Calculated properties

PET-MAD-S 1.6 (machine-learned potential) run on monoclinic Ga4B2N3As3 [Cm, #8] (remark: without LO-TO splitting) finished: maximum zone-center phonon frequency (no LO-TO splitting) = 1672 cm-1